First-principles data

* BC2N [P2221]: r²SCAN with spin-orbit coupling spin splitting at the valence edge in r2SCAN 0.000 meV, Rashba coefficient of the valence edge in r2SCAN 0.01 eV Å, spin splitting at the conduction edge in r2SCAN 0.000 meV, Rashba coefficient of the conduction edge in r2SCAN 0.00 eV Å, valley splitting of the valence edge in r2SCAN 0.000 meV
* CaSnN2 [R-3m]: a calculation of effective masses (r²SCAN on HSE06's structure, without spin-orbit coupling) hole mass in the lightest direction 0.74 mₑ, hole mass in the heaviest direction 0.86 mₑ, holes' distance to the next band at their edge 0.47 eV, electrons' least distance to the next band, among the states near their edge 2.20 eV, holes' least distance to the next band, among the states near their edge 0.00 eV
* PbNbS2 [P6_3/mmc, no. 194]: rev-vdW-DF2 volume 22.0 Å³/atom
* SrCaGa2Si2 [P-6m2]: r²SCAN width of the hyperbolic range of photon energy 0.00 eV, chroma C* 5, lightness L* 69, redness a* -1, yellowness b* -5, least plasma energy over polarisations 3.52 eV